DFT results

Formula; Space group; System; Functional; Remark; Result
gas-phase reaction PH2(iBu) → PH3 + Me2C=CH2; -; -; ωB97M(2)//PBE0-D3(BJ); not checked against measurements; reaction enthalpy change, ΔH_rxn (298 K) 80.3 kJ mol⁻¹
Cl substituting for Co at the Σ9 (221)[1-10] symmetric tilt grain boundary in fluorite CoSi2; -; solute swapped for a Co atom 0.6 Å from the plane of the boundary, one per 1.27 nm² of boundary area; DFT-r2SCAN; not checked against measurements; solute segregation energy, referenced to a substitutional site in bulk CoSi2 (negative values favour segregation) -0.13 eV
reactant complex of the gas-phase reaction Ru(C2H5)Cp(CO)2 + Si(O)(OSiH3)3 → Ru(CH3CH)Cp(CO)2 + Si(OH)(OSiH3)3; -; "doublet; second reactant: a molecular model of a non-bridging oxygen, which is an Si-O radical; surface modeled: silica"; ωB97M-V//ωB97X-D3(BJ); not checked against measurements; ΔH_298 with respect to the isolated reactants -106.7 kJ mol⁻¹
monoclinic P21/c Hf0.5Zr0.5O2 doped with 6.25% Si on the cation sites; -; epitaxial constraint: polar phase (001), biaxial strain +2%, orientation of lowest energy for this phase, 1 SQS, Hf15Zr15Si2O64; DFT-r2SCAN; not checked against measurements; "short lattice constant of the pseudocubic cell 5.118 Å; intermediate pseudocubic lattice parameter 5.135 Å; largest pseudocubic lattice parameter 5.426 Å"
gas-phase dissociative ionization e⁻ + Rh(MeCp)(cod) → Rh(cod) + MeCp⁺ + 2 e⁻; -; cod: 1,5-cyclooctadiene; ωB97M-V//ωB97X-D3(BJ); "not checked against measurements; a ground state's spin is unsure"; 0 K thermochemical threshold energy 11.91 eV
Ni(cyclo[CCHCHCHCH])(NO) adsorbed on Al/Ni-terminated NiAl(110); -; -; RPBE//rev-vdW-DF2; the same calculation in rev-vdW-DF2 missed its lab check; formation energy relative to Ni(s), CH4(g), NH3(g), H2O(g) and H2(g) 10.09 eV
RuAl; Pm-3m, cubic; suspended (111)-oriented film, 3.01 nm in thickness,, 35-atomic-layer slab, Al termination on both surfaces, 300 K, current ∥ [1-21]; PBEsol on rescaled r²SCAN geometries; not checked against measurements; "width-normalized ballistic conductance at ΔEF = -0.2 eV 39.0 G₀/nm; width-normalized ballistic conductance at ΔEF = -0.1 eV 35.6 G₀/nm; width-normalized ballistic conductance at ΔEF = +0.1 eV 32.4 G₀/nm; width-normalized ballistic conductance at ΔEF = +0.2 eV 27.9 G₀/nm"
Si(100)-(2×1), with one H on each dimer atom; -; band of the symmetric C-H stretch of CH3 bonded to Al (2 modes per cell) at the reacting site after the step Si-H* + AlMe3 → Si-AlMe2* + CH4, 1.2 nm² cell; DFT-PBEsol; the product may have lower forms; ω_harm (intensity-weighted mean) 2934 cm^-1